| Compound | System | Method | Remark | Result |
|---|---|---|---|---|
| fcc Ag(110)/monoclinic TiS3(001) stack | - | r2SCAN+rVV10 | this method failed a lab check: work of separation | work of separation per unit area 0.87 J m-2 |
| crystalline MoAlN2 on HfSiO4, interfacial oxygen 4.5 nm⁻² | - | r2SCAN with HSE06 band edges | a learned potential made the glass; doubtful | barrier height ΦBp 3.446 eV |
| orthorhombic SiS2(010)/monoclinic InGa3N4(010) [wurtzite (11-20)] stack | - | r2SCAN+rVV10 | - | work of separation per unit area 0.46 J m-2; shortest nearest-neighbour distance across the interface 2.74 Å; interface dipole barrier -0.93 eV |
| Ni2Ga3/ZnSe(001) Schottky contact | - | DFT-r2SCAN | - | specific interfacial energy 1.05 J m-2 |
| tetragonal InGaP2(112) [zincblende (110)]/monoclinic XeF4(10-2) | - | r2SCAN+rVV10 with HSE06 band edges | - | valence band offset (InGaP2 relative to XeF4) 1.30 eV; conduction band offset (InGaP2 relative to XeF4) -1.57 eV |
| largely disordered AlZr on Al2O3 | - | DFT-r2SCAN | a learned potential made the glass; this method failed its lab check | eWF 3.776 eV |
| WTe2/PtTe2 van der Waals heterostructure | - | r2SCAN+rVV10 with HSE06 band edges | - | conduction band offset (WTe2 relative to PtTe2) 0.227 eV |
| β-Ba2TiO4(001)/rhombohedral NaHoS2(10-14) | - | r2SCAN+rVV10 with HSE06 band edges | 4f levels left out | valence band offset (Ba2TiO4 relative to NaHoS2) -1.68 eV; conduction band offset (Ba2TiO4 relative to NaHoS2) 0.97 eV |
| P-4m2 HgCdTe2(100) [zincblende (110)] on P-31m CdAs2O6(10-10) | - | r2SCAN+rVV10 with HSE06 band edges | - | valence band offset (HgCdTe2 relative to CdAs2O6) 3.61 eV; conduction band offset (HgCdTe2 relative to CdAs2O6) -0.17 eV |
| MgZnO2/Si interface | - | dielectric-dependent PBE0 | a learned potential made the glass; this method failed its lab check | theoretical insulator band gap 4.029 eV |
| WC-type MoP(10-10)/trigonal CaCd2As2(0001) stack | - | r2SCAN+rVV10 | this method failed a lab check: work of separation | work of separation per unit area 0.98 J m-2 |
| cubic SrS(100)/orthorhombic Sc2Te3(001) stack | - | r2SCAN+rVV10 | - | work of separation per unit area 0.44 J m-2; shortest nearest-neighbour distance across the interface 2.56 Å; interface dipole barrier -1.54 eV |
| P63/mmc Ti(10-10) on R-3c ScBO3(10-14) | - | r2SCAN+rVV10 with HSE06 band edges | this method failed a lab check: a barrier's change between two metals on one substrate | barrier height ΦBn 1.55 eV; barrier height ΦBp 4.77 eV |
| tetragonal PrOI(001)/cubic Cu3TaSe4(100) stack | - | r2SCAN+rVV10 | - | shortest nearest-neighbour distance across the interface 2.65 Å |
| hexagonal perovskite Ba5Ta4O15(0001)/trigonal Mg3Nb6O11(0001) stack | - | r2SCAN+rVV10 | - | work of separation per unit area 2.01 J m-2; shortest nearest-neighbour distance across the interface 2.00 Å; interface dipole barrier -1.29 eV |
| N in place of Ge or Si at the interface of PtSi(110) on Si0.5Ge0.5(111) | 1.25×10¹⁴ per cm² | DFT-r2SCAN | another sort of site lies lower; an idealized interface; this method failed its lab check | ΔE (interstitial in Si0.5Ge0.5 interior minus main interface site) 1.95 eV; relative energy (Ge site in bulk-like Si0.5Ge0.5 vs. main interface site) 2.50 eV; relative energy (Ge-site substitution in the 6th Si0.5Ge0.5 atomic layer vs. main interfacial site) 2.36 eV; energy to move the dopant from the main interface site to the Ge site in the third atomic layer of Si0.5Ge0.5 1.82 eV; impurity energy on the Si sublattice in the first atomic plane of Si0.5Ge0.5, referenced to the principal interfacial site 1.54 eV; impurity energy on the Si sublattice in the first atomic plane of PtSi, referenced to the principal interfacial site 0.00 eV |